Simulation summary

With MACE-MPA-0 (machine-learned potential), we obtain for La substituting for Y in MgY2Ag5 (space group I4/mmm) (1 in 8) an energy of substitution of 0.27 eV.
Calculations on a zinc atom occupying a silicon lattice site (Zn_Si) (site 1 of 2) in α-silicon nitride (1 in 12) with GGA-PBEsol yield an energy of substitution of 6.45 eV.
Calculations on a tin atom occupying a palladium lattice site (Sn_Pd) in L12 PdCu3 (space group Pm-3m) (1 in 8) with PET-MAD-S 1.6 (machine-learned potential) yield an energy of substitution of 0.65 eV.
With r²SCAN+rVV10, we obtain for a nitrogen atom occupying a sulfur lattice site (N_S) in Sc2GeS (space group R-3m) (1 in 7) (remark: doubtful: it includes the strain energy of another functional's geometry) an energy of substitution of 1.91 eV.